DFT results

Q: What does DD-PBE0 on HSE06 geometries give for F on O's site next to Ga on Zr's site in monoclinic ZrO2 (P21/c) (charge -1, spin 1/2, on the O site with 3 Zr at a mean 2.09 Å, about C1 symmetry, nucleus: Zr with 7 O at 2.03 to 2.30 Å, 3.44 Å from the atom with the most spin) (remark: this charge is never the stable one)?
A: The C<sub>Q</sub>(⁹¹Zr) is -29.5 MHz and the local spin population from Voronoi analysis is 0.018 electrons.

Task: estimate the DD-PBE0 on HSE06 geometries result for F on the O site adjacent to Ti on the Hf site (F<sub>O</sub>–Ti<sub>Hf</sub>) in ordered Hf<sub>0.5</sub>Zr<sub>0.5</sub>O<sub>2</sub> (Pc) (polar orthorhombic phase, Hf and Zr in alternate (001) planes, charge 0, spin 1/2, on the O site with 2 Hf and 1 Zr at a mean 2.11 Å, about C1 symmetry, nucleus: Zr with 7 O at 2.04 to 2.25 Å, 3.35 Å from the atom with the most spin) (remark: not checked against measurements).
Answer: C<sub>Q</sub>(⁹¹Zr) 16.1 MHz